Computed values

When the second intermediate in the aqueous cleavage of the Si-O bond of Si(OPO(OH)2)(OSiH3)2-OSiH3 (a cluster model of SiO2) by HF (3 further explicit waters, etchant at 1 mol/L, associative path; at this point: adduct) is calculated with ωB97M-V/SMD//B3LYP-D4, the WBI(Si–O_leaving) is 0.40, the intrinsic atomic orbital partial charge on the central silicon atom is 1.92 e, the leaving O atom charge (IAO) is -0.85 e and the WBI(Si–F, new bond) is 0.49.

When Al(CH3CH(CH2)CH3)2Cl adsorbed on Al-terminated θ-CuAl2(001) is calculated with rev-vdW-DF2 (remark: this method missed its lab check), the ΔE$_{ads}$ (negative for stable adsorption) is -1.62 eV and the formation energy taking Al(s), CH$_{4}$(g), HCl(g) and H$_{2}$(g) as the reference states is 2.38 eV.

We ran r²SCAN+rVV10 on the ligand transfer F* + BCl3 → Cl* + BFCl2, which hands Cl to a top Al atom (originally bonded to 3 O and 3 F; already with 2 Cl in place of as many F) on surface-fluorinated α-Al$_{2}$O$_{3}$(0001), 15.3 F nm⁻² (1.37 nm² cell) (remark: a surface atom is also pulled from its site; the product has a lower form) and found that its change in zero-point energy from the separated reactants to the separated products is -0.02 eV.

When Sn on Ga's site in zinc-blende GaSb (space group F-43m) (charge +1, no free-carrier scattering, 1e20 defects/cm³) is calculated with r²SCAN + T-matrix and Boltzmann transport (remark: this method missed its lab check on dopants that give free carriers), the mean phonon-defect scattering rate at 0.5 THz (mass perturbation only) is 0.010 ns⁻¹, the mean phonon-defect scattering rate at 1 THz (mass perturbation only) is 0.29 ns⁻¹, the mean phonon-defect scattering rate at 1.5 THz (mass perturbation only) is 6.5 ns⁻¹, the mean phonon-defect scattering rate at 2 THz (mass perturbation only) is 7.1 ns⁻¹ and the mean phonon-defect scattering rate at 3 THz (mass perturbation only) is 0.95 ns⁻¹.